DFT results

DFT (r2SCAN) run on Ce2ZrTiN5 (Cmc21) finished: net magnetic moment = 0.00 μB/atom
DFT (r2SCAN) run on V4SiC2S (P-6m2) finished: quadrupole coupling size (S) = 3.74 MHz, highest NQR line (S) = 1.87 MHz